1. Cu3AsS4 (P-43m), P_S, 1 in 16: r2SCAN unit-cell parameter a 5.255 angstrom, ⟨d_NN⟩ (dopant site, 4-fold coordination) 2.240 angstrom, volumetric strain based on volume per atom -0.062 %
2. RhGaSe3 (P21/m), sheet, 2 layers: HSE06+D3 ionisation energy 6.1 eV
3. Heusler Co2FeSi, Cu_Co, 1 in 16: r2SCAN average DOS within approximately ±0.4 eV of the Fermi level 0.309 states/eV per atom, DOS spin polarization near E_F -9.93 %, M_tot per cell 45.85 Bohr magnetons, largest single-site spin moment (m_max) 3.127 Bohr magnetons
4. CsO3Cl (R3m), S_Cl, 1 in 7: r2SCAN M_tot per cell 1 Bohr magnetons, largest single-site spin moment (m_max) 0.223 Bohr magnetons
5. InAl2BP4 (R3m), Sn_Al (site 1 of 2), 1 in 8: PBEsol ΔE_sub 1.8 eV
6. Ca2RuAlO6 (Fm-3m): HSE06 (remark: not the ground state) bulk modulus 195 GPa
7. Y4Ni8AlGaGe6 (I-42m): PBEsol longitudinal sound velocity v_l (polycrystalline) 5.391 km s⁻¹, aggregate shear-wave velocity V_S 2.795 km s⁻¹, elastic-constant Debye temperature T_D 373.7 K
8. ZrTi2PdNi3P4 (Pm): SevenNet-l3i5 (machine-learned potential) bulk modulus 151 GPa
9. Pd3Ni7 (C2/m), neutral Ni vacancy (site 4 of 4), 30-atom cell: PBEsol average DOS within approximately ±0.4 eV of the Fermi level 1.486 states/eV per atom, DOS spin polarization near E_F -61.89 %, largest single-site spin moment (m_max) 0.788 Bohr magnetons
10. LaAs2(001) slab (P21/c), 10.2 Å film: r2SCAN surface formation energy 1.0 J/m^2
11. LaRhNiAl2 (Cmme), Ir_Rh, 1 in 6: HSE06 ΔE_sub 0.2 eV
12. Hf2TaSe6 (R-3): HSE12 average DOS within approximately ±0.4 eV of the Fermi level 0.294 states/eV per atom
13. InGaAl3Sb5 (R3m): MACE-MPA-0 (machine-learned potential) C44 19.90 GPa, Poisson's ratio (Hill) 0.294, empirically predicted hardness H_V 3.469 GPa, longitudinal sound velocity v_l (polycrystalline) 4.103 km s⁻¹, aggregate shear-wave velocity V_S 2.216 km s⁻¹, elastic-constant Debye temperature T_D 234.3 K
14. FePt3Ni3(11-20) slab (R3m), 6.6 Å film: r2SCAN magnetization M 1.0 μB/atom
15. BaNb7O9 (P4/mmm), Ag_Nb (site 3 of 3), 14.3% Ag: N12 average DOS within approximately ±0.4 eV of the Fermi level 0.310 states/eV per atom
16. Sr2TaNbO6 (P4/mmm), neutral Nb-on-Ta antisite, 40-atom cell: MS2 average DOS within approximately ±0.4 eV of the Fermi level 0.248 states/eV per atom
17. CsNiBr3(11-20) slab (P63/mmc), 7.4 Å film: LDA electron affinity (EA) 4.5 eV
18. WCrFeAl (F-43m), Fe_Cr^0, 32-atom cell, from the pure elements: OFR2 (remark: doubtful: it includes the strain energy of another functional's geometry) defect formation energy -0.8 eV
19. RhCo (P-3m1), (10-10) surface, 9.0 Å film: r2SCAN average DOS within approximately ±0.2 eV of the Fermi level 1.199 states/eV per atom, DOS spin polarization near E_F -27.77 %, largest single-site spin moment (m_max) 2.127 Bohr magnetons
20. Ti2Co2Cu(101) slab (P4/mbm), 10.5 Å film: PBEsol average DOS within approximately ±0.2 eV of the Fermi level 0.762 states/eV per atom
21. Hf2Ti2S5Se3 (P3m1), Nb_Hf (site 1 of 2), 1 in 8: rVV10 average DOS within approximately ±0.4 eV of the Fermi level 0.367 states/eV per atom
22. H2I3 (Fdd2), S_I (site 1 of 2), 1 in 18: optPBE-vdW (remark: doubtful) average DOS within approximately ±0.4 eV of the Fermi level 0.438 states/eV per atom
23. Ga8As3Sb5 (P1), V_Ga^0 (site 6 of 8), 32-atom cell, from the pure elements: r2SCAN defect formation energy 2.7 eV
24. Sc6Bi2SbSe3 (C2/m): LDA volume 22 Å^3/atom
25. Zr2WGe2 (P4/mbm): TASK calculated energy gap 0.0 eV
26. NbWGeSi3 (P4mm), N_i^0, 24-atom cell: LDA average DOS within approximately ±0.4 eV of the Fermi level 0.333 states/eV per atom
27. IrCo (R3m): MGGAC (remark: not the ground state) average DOS within approximately ±0.4 eV of the Fermi level 0.950 states/eV per atom, DOS spin polarization near E_F -38.63 %, largest single-site spin moment (m_max) 2.155 Bohr magnetons
28. Cd6S5Se (C222): Stillinger-Weber (force field) elastic-constant Debye temperature T_D 316.2 K
29. Hf3ZrSeTe7 (Cm), sheet, 1 layer: r²SCAN+rVV10 average DOS within approximately ±0.2 eV of the Fermi level 0.143 states/eV per atom
30. ZrMnFeP2 (I-4m2), Hf_Zr, 1 in 5: PET-MAD-S 1.6 (machine-learned potential) ΔE_sub 0.3 eV
31. ScInS3 (Cmc21), sheet, 1 layer: TM ionisation energy 6.6 eV
32. Hf3Rh2CuGaAl2(010) slab (Amm2), 6.2 Å film: PBEsol work function Φ 4.3 eV